Computed values

1. the gas-phase dissociative ionization e⁻ + Ru(CO)(PH3) → Ru(PH3) + CO⁺ + 2 e⁻: r2SCAN-D4//ωB97X-D3(BJ) (remark: not checked against measurements; a ground state's spin is unsure; a species has a lower, rearranged form) thermochemical threshold energy at 0 K 16.50 eV
2. gas-phase ion-pair formation e⁻ + LaCp3 → LaCp2⁺ + Cp⁻ + e⁻: B2GP-PLYP-D3(BJ)//ωB97X-D3(BJ) (remark: not checked against measurements) thermochemical threshold energy at 0 K 7.19 eV
3. the gas-phase dissociative electron attachment e⁻ + α-terpinene → C10H15 (SMILES C[C](C)C1=CC=C(C)CC1) + H⁻, parent molecule: 1-isopropyl-4-methyl-1,3-cyclohexadiene: CCSD(T)//ωB97X-D3(BJ) (remark: not checked against measurements) thermochemical threshold energy at 0 K 2.63 eV
4. IrCl₃⁻ + F dissociation channel of electron attachment to an isolated IrFCl₃ molecule: B2GP-PLYP-D3(BJ)//ωB97X-D3(BJ) (remark: not checked against measurements; a ground state's spin is unsure) thermochemical threshold energy at 0 K -0.25 eV
5. gas-phase ion-pair formation e⁻ + Ti(MeCp)Cl3 → TiCl3⁻ + MeCp⁺ + e⁻: B2GP-PLYP-D3(BJ)//ωB97X-D3(BJ) (remark: not checked against measurements; a ground state's spin is unsure) thermochemical threshold energy at 0 K 9.45 eV
6. the gas-phase dissociative electron attachment e⁻ + FCO → CF⁻ + O: PBE0-D3(BJ)//ωB97X-D3(BJ) (remark: not checked against measurements) thermochemical threshold energy at 0 K 6.40 eV
7. gas-phase ion-pair formation e⁻ + SbH2Me → SbH2⁻ + CH3⁺ + e⁻: CCSD(T)//ωB97X-D3(BJ) (remark: not checked against measurements) thermochemical threshold energy at 0 K 10.83 eV
8. gas-phase dissociative electron attachment e⁻ + Al(EtCp)Me2 → AlMe2⁻ + EtCp: PBE0-D3(BJ)//ωB97X-D3(BJ) (remark: not checked against measurements) thermochemical threshold energy at 0 K 2.49 eV
9. the gas-phase dissociative ionization e⁻ + GeH2(NMe3) → GeH2⁺ (as loosely held pieces) + NMe3 + 2 e⁻: r2SCAN-D4//ωB97X-D3(BJ) (remark: not checked against measurements) thermochemical threshold energy at 0 K 10.18 eV
10. electron-induced loss of a singly charged iodine cation from gas-phase SeI₃ leaving neutral SeI₂ and 2 free electrons: r2SCAN-D4//ωB97X-D3(BJ) (remark: not checked against measurements) thermochemical threshold energy at 0 K 11.09 eV
11. the gas-phase dissociative ionization e⁻ + HfCl2(NH3) → HfCl(NH3)⁺ + Cl + 2 e⁻: CCSD(T)//ωB97X-D3(BJ) (remark: not checked against measurements) thermochemical threshold energy at 0 K 10.78 eV
12. gas-phase ion-pair formation e⁻ + SiMe(OMe) → SiMe⁺ + OCH3⁻ + e⁻: CCSD(T)//ωB97X-D3(BJ) (remark: not checked against measurements) thermochemical threshold energy at 0 K 10.23 eV
13. gas-phase dissociative ionization e⁻ + GaCl3(thf) → GaCl2(thf) + Cl⁺ + 2 e⁻, thf: tetrahydrofuran: ωB97M-V//ωB97X-D3(BJ) (remark: not checked against measurements) thermochemical threshold energy at 0 K 17.48 eV
14. dissociative electron capture by BaF to give Ba + F⁻ in the gas phase: ωB97M-V//ωB97X-D3(BJ) (remark: not checked against measurements) thermochemical threshold energy at 0 K 2.53 eV
15. gas-phase dissociative electron attachment e⁻ + SiMe3(OMe) → SiMe3⁻ + OCH3: B2GP-PLYP-D3(BJ)//ωB97X-D3(BJ) (remark: not checked against measurements) thermochemical threshold energy at 0 K 4.25 eV
16. dissociative electron attachment to gas-phase Li(O₂CH) giving O₂CH⁻ and Li: ωB97M-V//ωB97X-D3(BJ) (remark: not checked against measurements) thermochemical threshold energy at 0 K 1.90 eV
17. the gas-phase dissociative ionization e⁻ + RuF(CO) → RuF⁺ + CO + 2 e⁻: CCSD(T)//ωB97X-D3(BJ) (remark: not checked against measurements) thermochemical threshold energy at 0 K 10.19 eV
18. loss of Cl⁻ from NbCl₅(NH₃) on gas-phase electron attachment to leave neutral NbCl₄(NH₃): r2SCAN-D4//ωB97X-D3(BJ) (remark: not checked against measurements) thermochemical threshold energy at 0 K -0.36 eV
19. electron-induced gas-phase heterolytic cleavage of TiCl₃(OCH₂CF₃) to TiCl₃⁻ and OCH₂CF₃⁺ with rearrangement of the cation: ωB97M-V//ωB97X-D3(BJ) (remark: not checked against measurements; far from the other functionals) thermochemical threshold energy at 0 K 9.39 eV
20. gas-phase dissociative ionization e⁻ + SiHEt → SiH + C2H5⁺ + 2 e⁻: r2SCAN-D4//ωB97X-D3(BJ) (remark: not checked against measurements) thermochemical threshold energy at 0 K 11.02 eV
21. fragmentation of an isolated PtO(OH) molecule into PtO⁻ and OH upon electron attachment: ωB97M-V//ωB97X-D3(BJ) (remark: not checked against measurements) thermochemical threshold energy at 0 K 1.26 eV
22. the gas-phase dissociative electron attachment e⁻ + Hf(OEt)3 → Hf(OEt)2 + OEt⁻: r2SCAN-D4//ωB97X-D3(BJ) (remark: not checked against measurements) thermochemical threshold energy at 0 K 3.64 eV
23. the gas-phase dissociative ionization e⁻ + CH2FCH=CH2 → CH2FCCH2⁺ + H + 2 e⁻, parent molecule: 3-fluoropropene: PBE0-D3(BJ)//ωB97X-D3(BJ) thermochemical threshold energy at 0 K 12.55 eV
24. the gas-phase dissociative ionization e⁻ + Rh(CO)3(NO) → Rh(CO)2(NO)⁺ + CO + 2 e⁻: B2GP-PLYP-D3(BJ)//ωB97X-D3(BJ) (remark: not checked against measurements; the double hybrid and the other functionals disagree) thermochemical threshold energy at 0 K 10.33 eV